Calculated properties

According to r²SCAN+rVV10 shifted to the HSE06 gap, AuRb2SbS4 (Pbcm) has a static index of refraction (electronic only) of 2.15, an electronic contribution to the dielectric constant of 4.61, a refractive index at a wavelength of 589 nm of 2.29, a birefringence Δn at long wavelengths of 0.182, a birefringence Δn at 589 nm of 0.233 and an absorption threshold for vertical transitions at α = 1 μm⁻¹ of 2.52 eV.

According to r²SCAN+U shifted to the HSE06 gap, Ca2Mo3O8 (P63mc) has a static index of refraction (electronic only) of 2.15, an electronic contribution to the dielectric constant of 4.60, a refractive index at a wavelength of 589 nm of 2.27, a birefringence Δn at long wavelengths of 0.276, a birefringence Δn at 589 nm of 0.424 and an absorption threshold for vertical transitions at α = 1 μm⁻¹ of 1.86 eV.

At the r²SCAN shifted to the HSE06 gap level, Sr4Zr3TiO12 (P-1) shows a static index of refraction (electronic only) of 2.03, an electronic contribution to the dielectric constant of 4.14, a refractive index at a wavelength of 589 nm of 2.08, a birefringence Δn at long wavelengths of 0.015, a birefringence Δn at 589 nm of 0.016 and a νd of 31.

At the r²SCAN+rVV10 shifted to the HSE06 gap level, C14H14B2N2NiO8S4 (P-1) shows a static index of refraction (electronic only) of 1.96, an electronic contribution to the dielectric constant of 3.84, a refractive index at a wavelength of 589 nm of 2.18, a birefringence Δn at long wavelengths of 0.536, a birefringence Δn at 589 nm of 0.682 and an absorption threshold for vertical transitions at α = 1 μm⁻¹ of 2.32 eV.

According to r²SCAN+rVV10 shifted to the HSE06 gap, ZnYCsSe3 (Cmcm) has a static index of refraction (electronic only) of 2.29, an electronic contribution to the dielectric constant of 5.22, a refractive index at a wavelength of 589 nm of 2.41, a birefringence Δn at long wavelengths of 0.114, a birefringence Δn at 589 nm of 0.146 and a νd of 13.

At the r²SCAN+rVV10 shifted to the HSE06 gap level, UCaK2Te4 (P2/m) shows a static index of refraction (electronic only) of 2.35, an electronic contribution to the dielectric constant of 5.53, a refractive index at a wavelength of 589 nm of 2.59, a birefringence Δn at long wavelengths of 0.181, a birefringence Δn at 589 nm of 0.326 and an absorption threshold for vertical transitions at α = 1 μm⁻¹ of 2.18 eV.

According to r²SCAN shifted to the HSE06 gap, NaBa2PuO6 (Fm-3m) has a static index of refraction (electronic only) of 2.06, an electronic contribution to the dielectric constant of 4.24, a refractive index at a wavelength of 589 nm of 2.13, a νd of 18, an absorption threshold for vertical transitions at α = 1 μm⁻¹ of 3.52 eV and a calculated excess of the optical onset over the energy gap of 0.04 eV.

At the r²SCAN shifted to the HSE06 gap level, AuNa2F8 (C2/m) shows a static index of refraction (electronic only) of 1.64, an electronic contribution to the dielectric constant of 2.69, a refractive index at a wavelength of 589 nm of 1.68, a birefringence Δn at long wavelengths of 0.171, a birefringence Δn at 589 nm of 0.204 and a νd of 21.

According to r²SCAN+rVV10 shifted to the HSE06 gap, Rb2GeCl4F2 (C2/m) has a static index of refraction (electronic only) of 1.64, an electronic contribution to the dielectric constant of 2.68, a refractive index at a wavelength of 589 nm of 1.66, a birefringence Δn at long wavelengths of 0.077, a birefringence Δn at 589 nm of 0.086 and a νd of 49.

At the r²SCAN shifted to the HSE06 gap level, PdCs2TeO6 (P-3m1) shows a static index of refraction (electronic only) of 1.94, an electronic contribution to the dielectric constant of 3.76, a refractive index at a wavelength of 589 nm of 2.01, a birefringence Δn at long wavelengths of 0.349, a birefringence Δn at 589 nm of 0.421 and a νd of 16.

According to r²SCAN+rVV10 shifted to the HSE06 gap, BiCs5O (Immm) has a static index of refraction (electronic only) of 2.60, an electronic contribution to the dielectric constant of 6.75, a refractive index at a wavelength of 589 nm of 2.95, a birefringence Δn at long wavelengths of 0.085, a birefringence Δn at 589 nm of 1.000 and an absorption threshold for vertical transitions at α = 1 μm⁻¹ of 1.04 eV.

According to r²SCAN+rVV10 shifted to the HSE06 gap, Sr5Sb4 (Cmce) has a static index of refraction (electronic only) of 3.06, an electronic contribution to the dielectric constant of 9.34, a refractive index at a wavelength of 589 nm of 3.61, a birefringence Δn at long wavelengths of 0.102, a birefringence Δn at 589 nm of 0.136 and an absorption threshold for vertical transitions at α = 1 μm⁻¹ of 1.00 eV.